Simulation summary

VO(BO3) (P3) | harmonic phonons in HSE06+D3 (as a correction to r2SCAN+rVV10's) | lowest phonon frequency at cell-doubling wavevectors (HSE06, negative if imaginary): -44 cm⁻¹ | HSE06 highest zone-center phonon frequency without the non-analytical correction: 1225 cm⁻¹ | largest imaginary phonon frequency (HSE06, given as negative, 0 if none): -44 cm⁻¹ | lowest HSE06 optical phonon frequency at Γ (negative if imaginary): 108 cm⁻¹ | highest phonon wavenumber from the HSE06 hybrid functional: 1476 cm⁻¹